Calculated properties

crystal	symmetry	theory	result
Ca4InSi	C2/c	r²SCAN	Ca 3d projected DOS at the Fermi level (states/eV per Ca atom) 0.10; In 5s projected DOS at the Fermi level (states/eV per In atom) 0.004; In 5p projected DOS at the Fermi level (states/eV per In atom) 0.36; Si 3p projected DOS at the Fermi level (states/eV per Si atom) 0.15
Ca2AuZn4Ge3	P-4m2	r²SCAN	plasma frequency 4.55 eV; rms band velocity at the Fermi level 8.04 ×10⁵ m/s; ρ·λ 20.6 ×10⁻¹⁶ Ω m²; minimum plasma frequency 2.61 eV; maximum plasma frequency 5.26 eV; product of resistivity and electron mean free path along the most favourable axis 15.8 ×10⁻¹⁶ Ω m²
dicobalt germanide	#129	r²SCAN	free-carrier plasma energy without interband screening 4.49 eV; smallest principal value of unscreened ħω_p 3.82 eV; lowest plasmon excitation energy 18.49 eV; −Re(ε)/Im(ε) at a wavelength of 633 nm 0.33; solar energy absorption of an opaque layer 38 %; visible light transmittance of a 10 nm film 25 %
Co$_{2}$O(PO$_{4}$)	#141	r2SCAN+U	imaginary dielectric function ε$_{2}$ (interband only) at 0.5 eV 18; imaginary dielectric function ε$_{2}$ (interband only) at 0.75 eV 8.8; imaginary dielectric function ε$_{2}$ (interband only) at 1 eV 4.3; imaginary dielectric function ε$_{2}$ (interband only) at 1.25 eV 1.8; imaginary dielectric function ε$_{2}$ (interband only) at 1.5 eV 1.1; imaginary dielectric function ε$_{2}$ (interband only) at 2 eV 1.1
Ba6GaBr5	C2/m	r2SCAN+rVV10	Ba 5d projected DOS at the Fermi level (states/eV per Ba atom) 0.62; Ga 4s projected DOS at the Fermi level (states/eV per Ga atom) 0.016; Ga 4p projected DOS at the Fermi level (states/eV per Ga atom) 0.29; Br 4p projected DOS at the Fermi level (states/eV per Br atom) 0.031
indium trifluoride	#62	r2SCAN + SOC	valence-band spin splitting 0.00 meV; linear-in-k valence-band spin-splitting parameter 0.00 eV Å; spin splitting of the conduction band 0.00 meV; conduction band spin splitting parameter α$_{c}$ 0.00 eV Å
Ir3B2	Fdd2	r²SCAN	d$_{NN}$(Ir–B) 2.12 angstrom
BaSnSiSe4	P21/m	r2SCAN+rVV10	cell volume per atom 29 Å³ per atom
RbEuSiS4	P212121	r2SCAN+rVV10	saturation magnetic polarisation J$_{s}$ 0.38 T; spin polarization ratio at the Fermi level 100 %
monoclinic potassium hexabromostannate(IV)	-	r2SCAN+rVV10	stiffness matrix element C$_{46}$ 1.6 GPa
Sr$_{6}$As$_{3}$F	#36	r2SCAN+rVV10	cell volume per atom 33 Å³ per atom
Cu$_{7}$Ag	#123	r²SCAN	formation energy 0.1 eV atom⁻¹
In$_{8}$Ga$_{2}$Sn	#12	r²SCAN	ρλ figure of merit along the worst transport axis 10.9 ×10⁻¹⁶ Ω m²
YbPS$_{4}$	#142	HSE	theoretical band gap 1.4 eV
SrMg2Zn2Sn2	R-3m	r²SCAN	L* (CIELAB colour) 81; CIELAB a* -2; b* -3; CIELAB chroma C* 4
Bi$_{3}$InTe$_{4}$	#139	r2SCAN+rVV10	formation energy -0.2 eV atom⁻¹
Nd$_{2}$As$_{4}$O$_{9}$	#2	r²SCAN	electron effective mass at 27° from [11$\bar{1}$] 1.4 mₑ; electron effective mass at 14° from [111] 1.9 mₑ; electron effective mass at 18° from [1$\bar{1}$0] 4.6 mₑ
CaSnGeO5	C2/c	r²SCAN	Ca-site V$_{zz}$ 5.93 ×10²¹ V/m²; electric field gradient asymmetry η at the calcium nucleus 0.54; abs(C$_{Q}$) for Ca 5.85 MHz; highest-frequency Ca NQR line 1.22 MHz; Sn-site V$_{zz}$ -15.7 ×10²¹ V/m²; electric field gradient asymmetry η at the tin nucleus 0.21
Y$_{2}$Ni$_{3}$RhAs$_{4}$	#115	r²SCAN	mean Bader basin volume V$_{Bader}$ of Y 15.1 Å³; mean Bader basin volume V$_{Bader}$ of Ni 13.2 Å³; mean Bader basin volume V$_{Bader}$ of Rh 18.3 Å³; mean Bader basin volume V$_{Bader}$ of As 18.8 Å³
TaV$_{2}$Ru	#216	r²SCAN	Ta 5d electron count per atom (filled states) 4.0; occupied Ta 5d band center relative to the Fermi level -2.56 eV; V 3d electron count per atom (filled states) 3.9; occupied V 3d band center relative to the Fermi level -1.58 eV; Ru 4d electron count per atom (filled states) 7.2; occupied Ru 4d band center relative to the Fermi level -3.21 eV
SrZn$_{3}$	#62	r²SCAN	ρλ figure of merit along the worst transport axis 22.7 ×10⁻¹⁶ Ω m²
ZnGaF$_{6}$	#148	r²SCAN	formation energy -2.3 eV atom⁻¹
SrRhCd$_{2}$	#63	r²SCAN	plasma frequency 3.98 eV; rms band velocity at the Fermi level 5.59 ×10⁵ m/s; ρ·λ 19.0 ×10⁻¹⁶ Ω m²; minimum plasma frequency 2.86 eV; maximum plasma frequency 4.98 eV; product of resistivity and electron mean free path along the most favourable axis 13.7 ×10⁻¹⁶ Ω m²
Ba$_{3}$Pb$_{2}$PaO$_{9}$	#164	r²SCAN	imaginary dielectric function ε$_{2}$ (interband only) at 0.5 eV 0.00; imaginary dielectric function ε$_{2}$ (interband only) at 0.75 eV 0.00; imaginary dielectric function ε$_{2}$ (interband only) at 1 eV 0.00; imaginary dielectric function ε$_{2}$ (interband only) at 1.25 eV 0.73; imaginary dielectric function ε$_{2}$ (interband only) at 1.5 eV 2.0; imaginary dielectric function ε$_{2}$ (interband only) at 2 eV 1.1